Compound	Space group	System	Method	Remark	Result
La4C2Cl5	Immm, no. 71	r2SCAN structure, axes a < b < c	PBEsol + Boltzmann transport with a constant mean free path	the same calculation in r2SCAN missed its lab check; without dispersion, so weakly bound layers or chains may lie too far apart; a component's sign depends on the scattering that is assumed; may not be converged; so anisotropic that a polycrystal's value can lie far from the mean; numerically unsure, as it hardly conducts in one direction	ordinary low-field Hall coefficient RH for B ∥ a at 295 K (negative for electrons) 48.8 ×10⁻¹⁰ m³/C; ordinary low-field Hall coefficient RH for B ∥ b at 295 K (negative for electrons) -44.0 ×10⁻¹⁰ m³/C; low-field ordinary Hall coefficient RH at 295 K for B ∥ c -14.3 ×10⁻¹⁰ m³/C; orientation-averaged normal Hall coefficient at 295 K (low field, negative for n-type conduction) -3.15 ×10⁻¹⁰ m³/C
gaseous OsI	-	name: osmium monoiodide	binary-encounter-Bethe (BEB) theory on Hartree-Fock orbitals with an ωB97M-V threshold	not checked against measurements; its ionization threshold is unsure; Hartree-Fock's electronic state may differ from DFT's	total electron impact ionisation cross-section at 10 eV 0.544 Å²; total electron impact ionisation cross-section at 12 eV 1.78 Å²; total electron impact ionisation cross-section at 15 eV 4.05 Å²; total electron impact ionisation cross-section at 20 eV 6.91 Å²; total electron impact ionisation cross-section at 30 eV 10.0 Å²; total electron impact ionisation cross-section at 50 eV 11.8 Å²
monoclinic ZrO2, space group P21/c, doped with calcium (6.25% of cation sites) and containing 3.12% compensating oxygen vacancies	-	stress-free, one quasi-random Zr30Ca2O62 cell	DFT-r2SCAN	-	average clamped static dielectric constant 19.7; smallest principal component of the clamped static dielectric tensor 16.9; median principal value of the static relative permittivity tensor, constant strain 20.6; greatest principal value of the static relative permittivity tensor at zero strain change 21.8
the gas-phase silylation InCl3 + Si2H6 → In(SiH3)Cl2 + SiH3Cl	-	-	ωB97M-V//ωB97X-D3(BJ)	not checked against measurements	activation enthalpy ΔH‡ at 298 K for the singlet pathway from isolated reactants 101.1 kJ mol⁻¹
Mo((CH3)3CN)Cl adsorbed on Mo(110)	-	-	rev-vdW-DF2	-	shortest Mo-Mo bond length at the adsorbate/surface interface 2.42 Å; smallest bond length between N of the adsorbate and Mo of the surface 2.14 Å; smallest bond length between Cl of the adsorbate and Mo of the surface 2.57 Å; max. C-C bond length (adsorbate) 1.54 Å; d(Mo–C) in the adsorbate 2.66 Å; d(Mo–N) in the adsorbate 2.14 Å
non-crystalline HfAl2O5	-	reaction Al-O + H2O → Al-OH + H-O of one molecule with one Al-O bond, at one 1.73 Å bond picked for a low transition state and for a low product, with the attacked Al bonded to 4 O, and the leaving O to 3 Al at angles of 116° and 125° to the bond	r²SCAN on r²SCAN+rVV10 geometries	not checked against measurements; a learned potential made the glass; the search is unsure in glasses with a metal	insertion energy of the intact molecule from the gas phase to a site beside the bond in the empty glass 0.25 eV
the gas-phase reaction Sb(NEtMe)3 → SbH(NEtMe)2 + MeN=CHMe	-	-	transition-state theory on r²SCAN-D4//PBE0-D3(BJ)	not checked against measurements	base-10 logarithm of the high-pressure limiting rate constant (in s⁻¹) at 200 °C -11.0; base-10 logarithm of the high-pressure limiting rate constant (in s⁻¹) at 300 °C -6.8; base-10 logarithm of the high-pressure limiting rate constant (in s⁻¹) at 400 °C -3.7
amorphous InGaZnO4	-	O atom (bonded to 2 Ga and 1 Zn; 3.00 Å from the defect) at interstitial H (charge -1; as H on metal; nearest metals Ga at 1.7 Å, Zn at 1.7 Å, Zn at 2.8 Å, Ga at 3.1 Å and Zn at 3.2 Å)	HSE06 on r²SCAN geometries	such values missed their lab check; a learned potential made the glass; usually not the lowest form at this charge; the sign means little, as η is near 1	¹⁷O quadrupolar coupling constant C_Q -2.92 MHz
the gas-phase dissociative ionization e⁻ + HfCp2(OMe) → HfCp(OMe)⁺ + Cp + 2 e⁻	-	-	PBE0-D3(BJ)//ωB97X-D3(BJ)	not checked against measurements	thermochemical reaction threshold ΔE(0 K) 10.15 eV
SiI3N(CH3)2 adsorbed on Si-terminated tetragonal MoSi2(112)	-	-	rev-vdW-DF2	-	smallest bond length between N of the adsorbate and Si of the surface 2.17 Å; d(C–N) in the adsorbate 1.50 Å; d(N–Si) in the adsorbate 1.84 Å; r_max(Si–I), adsorbate-internal bonds 2.48 Å
free-standing β-Ga2O3 (010) slab (C2/m phase) with 5 cation layers	-	indexed on a 12.2 × 3.0 × 5.8 Å cell, bare	r²SCAN+rVV10	not checked against measurements; it may have no barrier to the lower form; only metastable	mean cation–O bond length for 2-coordinate O on the lower-vacuum-level side 1.80 Å; mean Bader partial charge of O with cation coordination number 2 at the lower-vacuum-level termination -1.21 e; mean cation–O bond length for 3-coordinate O on the lower-vacuum-level side 1.93 Å; mean Bader partial charge of O with cation coordination number 3 at the lower-vacuum-level termination -1.25 e; mean cation–O bond length for 4-coordinate O on the lower-vacuum-level side 1.99 Å; mean Bader partial charge of O with cation coordination number 4 at the lower-vacuum-level termination -1.31 e
bare TiN(100) surface relative to an amorphous Si3N4 surface with NH2 and NH densities of 4.3 and 4.3 nm⁻²	-	initial uptake of tricarbonyl(2,3-dimethylbutadiene)ruthenium after the inhibitor aniline (100 Pa; a full layer wherever it stays), precursor at 10 Pa	transition-state theory on optB88-vdW//r²SCAN+rVV10 (no better than guessing on published processes)	r2SCAN+rVV10 missed its lab check on sticking probabilities; first steps on ideal surfaces, not a film's selectivity; one patch of a glass that a learned potential made; the slab has a lower form; this approach missed its lab check on selectivity; uptake on TiN(100) is rough	log10(rate on TiN(100) / rate on Si3N4) at 150 °C -33.7; log10(rate on TiN(100) / rate on Si3N4) at 250 °C -27.7; log10(rate on TiN(100) / rate on Si3N4) at 350 °C -23.7
Cu	Fm-3m, no. 225	N–vacancy complex, N next to 5 Cu	r²SCAN+rVV10 on rescaled r²SCAN geometries	not checked against measurements	binding energy Eb between the vacancy and the N interstitial (zero-point vibrations omitted, positive if binding is favourable) 0.40 eV; energy released when the vacancy captures an interstitial N atom (positive if exothermic, with r²SCAN zero-point correction) 0.41 eV
Mo(NH)F3(ad) → MoNF3(ad) + H(ad) on β-Mo2N(001) (Mo/N-terminated)	-	-	harmonic transition-state theory on optB88-vdW//rev-vdW-DF2	the same calculation in rev-vdW-DF2 missed its lab check on barriers	log10 of the forward rate constant in s⁻¹ at 200 °C 2.6; log10 of the forward rate constant in s⁻¹ at 300 °C 4.5; log10 of the forward rate constant in s⁻¹ at 400 °C 5.8; log10 kb (s⁻¹ per site, unit coverages) at 300 °C 3.7
single W atom on free-standing graphene with a C monovacancy whose 3 edge atoms are substituted by N	-	-	r²SCAN+rVV10	this method missed its lab check	energy of the transition state for crossing the sheet, with the free atom as zero -2.75 eV; transition-state energy for passing through the sheet, relative to bulk W 5.61 eV; energy difference between the penetration transition state and an adatom on the pristine sheet, positive if the transition state is higher -2.16 eV
amorphous SiO2 with 4.1 OH per 100 Å² of surface	-	reaction O-H* + Mo(C6H6)2 → O-Mo(C6H6)(C6H6·H)* at a full inhibitor layer of bis(dimethylamino)dimethylsilane (bound by SiMe2(NMe2)2 + H* → SiC4H12N* + C2H7N; 2.1 per nm²), less one molecule per cell,, 1.45 nm² cell, gas at 10 Pa	transition-state theory on HSE06-D3(BJ)//r²SCAN+rVV10	not checked against measurements; a spectator ligand has slipped on or left its metal; one patch of a glass that a learned potential made; the reference layer relaxed to a lower form; the slab has a lower form; with estimated vibrations	Arrhenius activation energy of the reaction from the adsorbed state at 250 °C 2.04 eV; log10 of the rate constant from the adsorbed state in s⁻¹ at 250 °C -7.7; lg(k_rev/s⁻¹), T = 250 °C -1.2